At the PBEsol level, cubic NbPtTa2 (Fm-3m) shows a Debye temperature from elastic constants of 307.0 K.
According to PET-OMAD-S+D3(BJ) (machine-learned potential), In2Ga2AlSb5 (Imm2) has a Debye temperature from elastic constants of 216.7 K.